Computed values

compound & symmetry & functional & in-plane averaged m$_h$* at the HSE06 level [m_e] \\
\hline
RhSCl & P-3m1 & hybrid DFT (HSE06) & 1.10 \\